1. InGaZnO$_4$ (amorphous, quench rate = 3 K/ps), Zn atom (bonded to 4 O at 1.95 to 2.00 Å), defect-free, quenched sample 4: LAK on r2SCAN geometries (remark: such values missed their lab check; a learned potential made the glass) QCC C_Q for Zn-67 10.5 MHz